When Na2Sr4Zn5Si5 (R3m) is calculated with r2SCAN+rVV10, the G-modulus is 38 GPa and the elastic modulus (E) is 87 GPa.
We ran HSE06 hybrid DFT on F2 S1 Sr2 (I4/mmm) and found that its computed E_gap is 4.71 eV.